Calculated properties

According to GGA-PBEsol, WRhCu2 (P4/mmm) (remark: without LO-TO splitting) has a highest optical phonon frequency at Γ of 232 cm⁻¹.
At the GGA-PBEsol level, RbLiSe (#129) (lattice parameters set to KLiSe values) shows a c33 of 55.08 GPa, a c44 of 10.38 GPa, a polycrystalline Poisson's ratio ν (Hill average) of 0.303, a longitudinal sound speed in the polycrystalline material of 3.768 km s⁻¹, a polycrystalline transverse sound velocity of 2.003 km s⁻¹ and a ΘD (elastic) of 231.7 K.
According to PET-OMAD-S+D3(BJ) (machine-learned potential), CsLuTe2 (#166) has a bulk elastic modulus of 32 GPa.
According to GGA-PBEsol, TaCuGa2 (#123) has an E_f of -0.2 eV atom⁻¹.
According to GGA-PBEsol, TaNbSi3C5 (#156) (pressurized to 3 GPa) has a room-temperature resistivity of 143 micro-ohm cm.
At the PET-OMat-S+D3(BJ) (machine-learned potential) level, Ga3AlAs3Sb (R3m) shows a c44 of 31.37 GPa, a polycrystalline Poisson's ratio ν (Hill average) of 0.257, a hardness (Vickers, empirical estimate) of 5.428 GPa, a longitudinal sound speed in the polycrystalline material of 4.701 km s⁻¹, a polycrystalline transverse sound velocity of 2.690 km s⁻¹ and a ΘD (elastic) of 307.0 K.
According to HSE, TlAlPAs (#115) has a lowest ω_opt(Γ) (< 0 if imaginary) of 39.74 cm⁻¹.
At the GGA-PBEsol level, RhAg2CuAl4 (#156) shows an E_f of -0.3 eV atom⁻¹.
At the HSE level, SrCaNCl (#164) shows a calculated bandgap energy of 3.1 eV.
At the r2SCAN+D3(BJ)-ATM level, NaHClF (Pmn21) shows a static dielectric constant κ of 5.
At the r2SCAN+rVV10 level, GeZr3O8 (#121) (lattice parameters set to HfZr3O8 values) shows a calculated minimum direct band gap of 4.606 eV.
According to r2SCAN+SOC, HfTiZnIn (#99) (+1.2% (001) biaxial strain) has a near-Fermi-level density of states (DOS, window half-width ≈ 0.2 eV) of 0.938 states/eV per atom, an average Fermi velocity of 2.543 10⁵ m/s, an E_strain of 1.804 meV atom⁻¹ and a ⟨σ∥⟩ (tension positive) of 1.151 GPa.